Simulation summary

With r2SCAN, we obtain for F-43m BAs containing 5.7×10²⁰ cm⁻³ of Mg_B defects (1.56% of B sites) (periodically doped with neutral impurities, r2SCAN cell parameters from before doping, excluding SOC) (remark: the same calculation in HSE06 missed its lab check; the mass is rough, as the band is strongly mixed) a hole Drude effective mass of 0.410 mₑ and a plasma energy Ep without background dielectric screening of 1.39 eV. Calculations on 3C-SiC (F-43m) with Be on 6.25% of the Si sites (3.0×10²¹ cm⁻³) (periodic array of neutral dopants, at the undoped r2SCAN lattice, site symmetry -43m, no spin-orbit coupling) with r2SCAN (remark: the same calculation in HSE06 missed its lab check; another form is close in energy, and other methods may prefer it; the band is ill-defined at some k-points; the mass is rough, as the band is strongly mixed) yield a hole Drude effective mass of 0.831 mₑ and a plasma energy Ep without background dielectric screening of 3.17 eV. With LAK on r2SCAN geometries, we obtain for AlAs (space group F-43m) doped with Mg to 1.4×10²¹ cm⁻³ (6.25% substitution of Al) (periodically doped with neutral impurities, r2SCAN cell parameters from before doping, excluding SOC) (remark: the same calculation in HSE06 missed its lab check) a hole Drude effective mass of 0.644 mₑ and a plasma energy Ep without background dielectric screening of 1.71 eV.